DFT results

Crystal	Symmetry	Case	Theory	Result
ZrN	Fm-3m	random distribution of Ti on the Zr sublattice, concentration 24% on the zirconium sublattice, 12.0 per 100 sites overall	PBEsol	typical Ti–Ti NN distance 3.09 Å; typical nearest-neighbor distance from Ti to Zr 3.11 Å; typical nearest-neighbor distance from Ti to N 2.15 Å; typical Zr–Zr NN distance 3.14 Å; typical nearest-neighbor distance from Zr to N 2.22 Å; typical N–N NN distance 3.08 Å
W	Im-3m	random distribution of Ti on the W sublattice, c = 12.0/100 per lattice site	PBEsol	typical Ti–Ti NN distance 2.93 Å; typical nearest-neighbor distance from Ti to W 2.71 Å; typical W–W NN distance 2.70 Å